formula & symmetry & case & method & remark & ¹⁷⁷Hf isotropic hyperfine parameter a$_{iso}$ [MHz] & ¹⁷⁷Hf anisotropic hyperfine parameter b (A∥ = a + 2b) [MHz] \\
\hline
monoclinic HfO2 & P21/c & Sc on Hf's site next to a vacancy of O, charge +2, spin 1/2, on the O site with 3 Hf at a mean 2.08 Å, about C1 symmetry, nucleus: Hf with 6 O at 2.02 to 2.22 Å, 3.61 Å from the atom with the most spin & DFT-HSE06 & the isotropic part lacks core polarization & -2.94 & 0.22 \\
ordered Hf$_{0.5}$Zr$_{0.5}$O$_2$ & Pc & defect pair of a nitrogen-on-oxygen substitution and a nitrogen-on-oxygen substitution, polar orthorhombic phase, Hf and Zr in alternate (001) planes, charge -1, spin 1/2, on the O site with 2 Hf and 1 Zr at a mean 2.11 Å and the O site with 2 Hf and 2 Zr at a mean 2.19 Å, about C1 symmetry, nucleus: Hf with 6 O at 2.04 to 2.25 Å and 1 N at 2.17 Å, 2.17 Å from the atom with the most spin & DFT-HSE06 & this charge is never the stable one; the isotropic part lacks core polarization & -18.6 & -0.65 \\
zircon-type hafnium silicate & - & nickel-on-hafnium substitution, charge 0, spin 1, about C1 symmetry, nucleus: Hf with 8 O at 2.08 to 2.29 Å, 3.28 Å from the atom with the most spin & DD-PBE0 on HSE06 geometries & hardly checked against measurements for such a metal; the isotropic part lacks core polarization & -1.47 & 0.08 \\